Simulation summary

orthorhombic MoTiKRbN4 (Pca21)
functional: DFT-r2SCAN
mean atomic volume: 18 Å^3/atom

orthorhombic GaNi2Ho6 (Immm)
functional: DFT-r2SCAN
mean atomic volume: 24 Å^3/atom

orthorhombic MoLuO3 (Pnma)
functional: r²SCAN+U
mean atomic volume: 12 Å^3/atom

monoclinic Hf3O2S4 (C2/m)
functional: r²SCAN+rVV10
mean atomic volume: 19 Å^3/atom

tetragonal In2CdGeN4 (I-4)
functional: r²SCAN+rVV10
mean atomic volume: 14 Å^3/atom

triclinic Rb6Er8O18 (P-1)
functional: r²SCAN0
mean atomic volume: 17 Å^3/atom

Sr5CaPb2O8 (I-42m)
functional: DFT-r2SCAN
mean atomic volume: 17 Å^3/atom

tetragonal CuLuAsO (P4/nmm)
functional: DFT-r2SCAN
mean atomic volume: 16 Å^3/atom

monoclinic Ta7AlO19 (C2/m)
functional: DFT-HSE06
mean atomic volume: 13 Å^3/atom

Si2AsP (R3m)
functional: rev-vdW-DF2
mean atomic volume: 22 Å^3/atom

Mo6RuGe (Pm-3)
functional: DFT-r2SCAN
mean atomic volume: 15 Å^3/atom

rhombohedral Ga3CoNa4O8 (R-3m)
functional: r²SCAN+rVV10
mean atomic volume: 10 Å^3/atom